HSE06 on r²SCAN geometries run on amorphous indium-gallium oxide (3:1 In:Ga), O atom (bonded to 3 In at 2.07 to 2.14 Å) (the lower in coupling of 2 such), defect-free quenched configuration #5 (remark: such values missed their lab check; a learned potential made the glass) finished: ¹⁷O quadrupolar coupling constant C_Q = 3.26 MHz
r²SCAN run on amorphous In-Zn oxide (In:Zn = 1:1), O atom (bonded to 3 In; 3.02 Å from the defect) at an O vacancy holding one H (charge +1; as H on metal; the missing O was bonded to 1 In and 2 Zn; nearest metals Zn at 1.8 Å, Zn at 1.9 Å, In at 2.4 Å, In at 3.4 Å and Zn at 3.5 Å) (remark: such values missed their lab check; a learned potential made the glass) finished: ¹⁷O quadrupolar coupling constant C_Q = 5.81 MHz, quadrupole asymmetry parameter η = 0.35